{"formula": "FeMnPtPd2Ni3", "sg": "#6", "case": "at 4.5 GPa", "xc": "DFT-HSE06", "remark": "doubtful: the cell isn't fully relaxed", "density of states within about 0.2 eV of the Fermi level [states/eV per atom]": 0.362, "spin polarisation near the Fermi level [%]": -34.74, "largest spin moment on one atom [μB]": 4.207}
{"formula": "NaCl-type NpTe", "xc": "DFT-r2SCAN", "net moment [μB/atom]": 2.29}